Simulation summary

ordered Sn0.5Ge0.5Te (space group Fd-3m) was studied in DFT (LDA), where its energy relative to the R-3m order equals 0.066 meV/atom. PtAu (space group Fd-3m) was studied in PET-OMAD-S (machine-learned potential), where its energy relative to the R-3m order equals 3.850 meV/atom. Within revPBE, ordered Sc0.5Ga0.5N (space group P4/mmm) (remark: doubtful: it includes the strain energy of another functional's geometry) is found to have an energy relative to the R-3m order of 43.57 meV/atom. Within DFT-PBE, HfWC2 (space group Imma) (remark: doubtful) is found to have an energy relative to the R-3m order of 48.74 meV/atom. PdPt (space group Imma) was studied in EAM (force field), where its energy relative to the R-3m order equals 7.480 meV/atom. cobalt monoaluminide (CoAl) (space group R-3m) (C2/m ordering) was studied in MACE-MPA-0 (machine-learned potential), where its energy relative to the R-3m order equals 0.002 meV/atom. CoRh (space group Fd-3m) was studied in DFT-PBE (remark: doubtful: it includes the strain energy of another functional's geometry), where its energy relative to the R-3m order equals -25.27 meV/atom. Within DFT-PBE, ordered Ba0.5Sr0.5F2 (space group P4/mmm) is found to have an energy relative to the R-3m order of 0.176 meV/atom. AlMg (space group Fd-3m) was studied in rSCAN (remark: doubtful: it includes the strain energy of another functional's geometry), where its energy relative to the R-3m order equals 14.24 meV/atom. Within DFT (LDA), CuCo (space group Fd-3m) (remark: doubtful: it includes the strain energy of another functional's geometry) is found to have an energy relative to the R-3m order of -4.003 meV/atom. Within LDA (VWN), VTiC2 (space group Imma) (remark: doubtful: it includes the strain energy of another functional's geometry) is found to have an energy relative to the R-3m order of 12.81 meV/atom. lithium metagallate (LiGaO2) (space group Imma) was studied in MACE-MPA-0 (machine-learned potential), where its energy relative to the R-3m order equals 95.23 meV/atom. RuW (space group P4/mmm) was studied in MACE-MPA-0 (machine-learned potential), where its energy relative to the R-3m order equals -114.9 meV/atom. Within PET-OMat-S (machine-learned potential), Nb2CN (space group Imma) is found to have an energy relative to the R-3m order of 16.58 meV/atom. Within DFT (LDA), ordered PbS0.5Se0.5 (space group P4/mmm) (remark: doubtful: it includes the strain energy of another functional's geometry) is found to have an energy relative to the R-3m order of 9.425 meV/atom. BiNaSe2 (space group Fd-3m) was studied in rev-vdW-DF2 (remark: doubtful: it includes the strain energy of another functional's geometry), where its energy relative to the R-3m order equals 1.153 meV/atom.